Calculated properties

Al2MgP2 [P6_3/mmc] / hybrid DFT (HSE06) (remark: doubtful: it includes the strain energy of another functional's geometry) / E_f: -0.55 eV/atom
CuRhMg2O6 [R3] / optPBE-vdW (remark: doubtful: it includes the strain energy of another functional's geometry) / E_f: -1.59 eV/atom
MoKCs2BrCl5 [I4mm] / DFT (PBEsol) / E_f: -1.58 eV/atom
SnAu4K4Ge [C2] / AM05 (remark: doubtful: it includes the strain energy of another functional's geometry) / E_f: -0.19 eV/atom
TiSc2N3 [P-3m1] / hybrid DFT (HSE06) (remark: doubtful: it includes the strain energy of another functional's geometry) / E_f: -2.04 eV/atom
TiPt3Li2 [Cmmm] / DFT (r2SCAN) / E_f: -0.82 eV/atom
Y2Zr2BiSb [Cmmm] / DFT (PBEsol) / E_f: -0.77 eV/atom
Mn3Nb2Ta [I4/mmm], ordered, space group I4/mmm, 67% unlike pairs / DFT (PBEsol) / E_f: -0.20 eV/atom
Bi2CdMgNaRb [Pmm2] / SCAN+rVV10 (remark: doubtful: it includes the strain energy of another functional's geometry) / E_f: -0.42 eV/atom
ZrMgK2Se3S [C2/m], ordered, space group C2/m, 50% unlike pairs / hybrid DFT (HSE06) / E_f: -1.50 eV/atom
AlIrVLi [F-43m] / MS2 / E_f: -0.57 eV/atom
SbTeO [I4/mmm] / hybrid DFT (HSE06) (remark: doubtful: it includes the strain energy of another functional's geometry) / E_f: -0.49 eV/atom
Nb4SiC2P [P-6m2] / DFT-LDA (remark: doubtful: it includes the strain energy of another functional's geometry) / E_f: -0.77 eV/atom
ZrZnF6 [P-31c] / SG4 / E_f: -3.10 eV/atom
NiRuCo4 [P-6m2] / DFT (PBEsol) / E_f: 0.08 eV/atom
NiAg2GeSe4 [I-4], ferromagnetic / OFR2 (remark: doubtful: it includes the strain energy of another functional's geometry) / E_f: -0.17 eV/atom
AgZnSbO4 [I-4] / hybrid DFT (HSE06) / E_f: -1.05 eV/atom
Fe3Co3Pt2Ni2 [P4mm] / DFT (r2SCAN) (remark: doubtful: it includes the strain energy of another functional's geometry) / E_f: -0.16 eV/atom
VTlF8 [Amm2] / DFT-LDA / E_f: -2.50 eV/atom
IFCl2 [P-1] / r²SCAN+D3(BJ) / E_f: -0.77 eV/atom
In2Sn2Ag3Cu3 [Pm] / DFT (r2SCAN) / E_f: 0.08 eV/atom
NiVCl4I2 [C2/m] / r²SCAN+rVV10 / E_f: -1.10 eV/atom
Ag6Ti2HfMg3 [Cmmm] / MACE-MPA-0 (machine-learned potential) / E_f: -0.08 eV/atom
Sn3Zn2SeTe4 [R3m] / DFT (PBEsol) / E_f: -0.26 eV/atom
AuPtSb2 [P-3m1] / MS2 / E_f: -0.28 eV/atom
Zr3Ir2RhIn3 [P-62m] / WC (remark: doubtful: it includes the strain energy of another functional's geometry) / E_f: -0.68 eV/atom
NbZr8 [I4/mmm] / DFT (r2SCAN) / E_f: 0.11 eV/atom
MnPd2 [Pnma] / MACE-MPA-0 (machine-learned potential) / E_f: -0.27 eV/atom
Ga2NiCo2RhFe2 [P-4m2] / DFT (r2SCAN) / E_f: -0.34 eV/atom
Y2SiSe [R-3m] / DFT (r2SCAN) / E_f: -1.53 eV/atom
Pd3Ge [Fm-3m] / hybrid DFT (HSE06) (remark: doubtful: it includes the strain energy of another functional's geometry) / E_f: -0.46 eV/atom
Al4PbBaSe4Te4 [C222] / DFT (PBEsol) / E_f: -0.80 eV/atom